First-principles data

At the DFT-r2SCAN level, a (010)-oriented CaIrIn2 surface (Cmcm) (10.4 Å film) (remark: doubtful) shows an average DOS within approximately ±0.2 eV of the Fermi level of 0.462 states/eV per atom.
At the HISS level, a (110) slab of RhCo (about 9 Å thick ({100} on the underlying cubic axes), with Al for the outermost Co) shows an average DOS within approximately ±0.2 eV of the Fermi level of 0.346 states/eV per atom, a spin polarization around the Fermi energy of -29.37 % and a largest atomic spin magnetic moment of 2.445 μB.
According to rMS-RPBEl, the (11-20) surface of TiPdGe (P-6m2) (6.4 Å film) has an average DOS within approximately ±0.2 eV of the Fermi level of 0.741 states/eV per atom.
According to DFT-PBEsol, Ni4S (P-421c) has an average DOS within approximately ±0.2 eV of the Fermi level of 0.819 states/eV per atom, a shear modulus (VRH average) of 71.53 GPa, a polycrystalline Young's modulus (Hill) of 192.2 GPa, an elastic stiffness coefficient c11 of 303.1 GPa, an elastic stiffness coefficient c12 of 147.4 GPa and an elastic stiffness coefficient c13 of 162.6 GPa.
According to BEEF-vdW, a (110) slab of HfIrSn (about 9 Å thick, with Pt for the outermost Ir) has an average DOS within approximately ±0.2 eV of the Fermi level of 0.975 states/eV per atom.
According to DFT-r2SCAN, a (100)-oriented orthorhombic SrNbO3 surface (11.3 Å film) has an average DOS within approximately ±0.2 eV of the Fermi level of 0.407 states/eV per atom.
At the optB88-vdW level, a (110)-oriented AgIn4 surface (I4/m) (4.9 Å film) (remark: doubtful: the k-mesh, or the interpolation on it, may be too coarse) shows an average DOS within approximately ±0.2 eV of the Fermi level of 0.307 states/eV per atom.
At the SOGGA level, YScGa (P4/nmm) shows an average DOS within approximately ±0.2 eV of the Fermi level of 1.534 states/eV per atom.
At the DFT-HSE06 level, a (001) film of YPt4Ge (about 14 Å thick (on the ordered crystal's own axes), with Lu for the outermost Y) shows an average DOS within approximately ±0.2 eV of the Fermi level of 0.284 states/eV per atom.
According to HISS, a (110)-oriented HfNb2CN2 surface (I4mm) (11.1 Å film) has an average DOS within approximately ±0.2 eV of the Fermi level of 0.188 states/eV per atom.
According to PBEsol+SOC, a (001) slab of neodymium monotelluride (about 10 Å thick) (remark: doubtful) has an average DOS within approximately ±0.2 eV of the Fermi level of 3.353 states/eV per atom.
According to DFT-PBEsol, a (101)-oriented Ti4RhCo surface (P4/mmm) (11.4 Å film) (remark: doubtful: the cell isn't fully relaxed) has an average DOS within approximately ±0.2 eV of the Fermi level of 0.932 states/eV per atom and a largest atomic spin magnetic moment of 0.000 μB.